Simulation summary

compound  space group  case  functional  remark  ¹¹⁵In isotropic hyperfine constant [MHz]  anisotropic ¹¹⁵In hyperfine interaction constant b (A∥ = a + 2b) [MHz]
c-In2O3  -  Ga–Ga complex (Ga_In–Ga_In), charge +1, spin 1/2, on the In site with 6 O at a mean 2.18 Å and the In site with 6 O at a mean 2.19 Å, about C1 symmetry, nucleus: In with 6 O at 2.12 to 2.31 Å, 2.31 Å from the atom with the most spin  r2SCAN on HSE06 geometries  the isotropic part lacks core polarization  -48.4  -2.31
zinc-blende InP  F-43m  In on P's site, charge +2, spin 1, about C3v symmetry, nucleus: In with 3 P at 2.52 to 2.55 Å and 1 In at 2.85 Å, 2.85 Å from the atom with the most spin, mean of 3 alike  r2SCAN on HSE06 geometries  the ground state is unsure; the isotropic part lacks core polarization; in a test radical the isotropic part was over 25% off the all-electron value  55.4  44.3